Calculated properties

Task: estimate the DFT (r2SCAN) result for Ti6Al2C in Fm-3m, No. 225.
Answer: density of states within about 0.4 eV of the Fermi energy 0.935 states/eV per atom, spin polarisation near the Fermi level -16.58 % and maximum local spin moment 0.278 Bohr magnetons

Q: What does r2SCAN+D3(BJ) give for P substituting for S (site 7 of 7) in W4S7Te in Pm (1 in 28)?
A: The substitution energy is 1.93 eV.

Task: estimate the HISS result for a 2D slab of Re2SSeTe2 in P-1, No. 2 (1 layer).
Answer: CBM effective mass 1.15 m₀

Task: estimate the DFT (r2SCAN) result for Y2CrAgC in P4/mmm, No. 123.
Answer: unit cell dimension a 5.023 Å and lattice parameter c 3.888 Å

Q: What does r2SCAN+rVV10 give for a substitutional Sb impurity at the Cr site (Sb_Cr) in Nb6MoCr in I4/mmm, No. 139 (1 in 4)?
A: The density of states within about 0.4 eV of the Fermi energy is 1.002 states/eV per atom.

Task: estimate the DFT (r2SCAN) result for a (010)-oriented surface of Ba2CaF6 in Immm, No. 71 (11.9 Å film).
Answer: surface formation energy 1.32 J m-2

Q: What does DFT (r2SCAN) give for the (100) surface of Ti2Ga5 in P4/mbm (4.5 Å film)?
A: The calculated band gap Eg is 0.00 eV.

Task: estimate the DFT (PBEsol) result for YZn4Ga2 in Cmmm, No. 65.
Answer: E_f -0.31 eV atom⁻¹

Q: What does DFT (PBEsol) give for a (110)-oriented surface of MgAg2TeSe4 in Imma, No. 74 (13.9 Å film)?
A: The calculated band gap Eg is 0.00 eV.

Q: What does DFT (PBEsol) give for a (110)-oriented surface of LaYSc2O6 in Pmn2_1, No. 31 (9.3 Å film)?
A: The ionization potential (IP) is 4.84 eV.

Q: What does DFT (r2SCAN) give for a neutral Sc vacancy (next to 2 Se) in Sc6Te2Se in C2/m (27-atom cell, from the pure elements)?
A: The E_f is 0.68 eV.

Q: What does PET-OMat-S (machine-learned potential) give for CuAgCdSnSe4 in C2, No. 5?
A: The formation energy referenced to the I-42m phases of Cu2CdSnSe4 and Ag2CdSnSe4 is -0.891 meV/atom.